With r2SCAN meta-GGA, we obtain for Zn at the Cu(111)/N-terminated wurtzite AlN(000-1) coincidence interface (site of lowest segregation energy, one solute atom per 0.72 nm², near-coincidence match of 13:9 surface cells, in-plane rotation 13.9°, misfit accommodated by straining AlN -2.2% and -2.2%) (remark: an idealized interface, with no sites tried inside the AlN) a smallest Zn-N spacing around the Zn solute of 1.91 angstrom, a smallest Zn-Cu spacing around the Zn solute of 2.40 angstrom, a QTAIM charge of the Zn solute of 0.59 e and a Zn solute Voronoi volume of 14.6 Å^3.